Computed values

HSE06 hybrid DFT gives Cs2PbCl3F (Immm) a theoretical band gap of 3.72 eV.
HSE06 hybrid DFT gives AsBi3Sc4 (Cmmm) a theoretical band gap of 0.00 eV.
HSE06 hybrid DFT gives BCsO11P2Zn4 (P21/m) a theoretical band gap of 5.48 eV.
r2SCAN meta-GGA gives Ti3MoGa2 (P4/mmm) a theoretical band gap of 0.00 eV.
r2SCAN+rVV10 gives C17H11N5O2 (P-1) a theoretical band gap of 1.64 eV.
r2SCAN+rVV10 gives Ge2Sb2Te5 (Cm) a theoretical band gap of 0.00 eV. When Ge2Sb2Te5 (phase not stated) is measured, the optical gap is 0.5 eV (polycrystal, optical absorption).
HSE06 hybrid DFT gives BaFe2Nb2O24P6 (R3) a theoretical band gap of 4.17 eV.
r2SCAN+rVV10 predicts that C24H36N2O6S2 (P-1) has a theoretical band gap of 2.36 eV.
HSE06 hybrid DFT predicts that Ba2N3P (P-1) has a theoretical band gap of 2.91 eV.
r2SCAN+rVV10 gives Y6AsTe5 (C2/m) a theoretical band gap of 0.00 eV.
r2SCAN meta-GGA predicts that Am3Si4 (Immm) has a theoretical band gap of 0.00 eV.
HSE06 hybrid DFT gives BaO8Sr2V2 (R-3m) a theoretical band gap of 5.32 eV.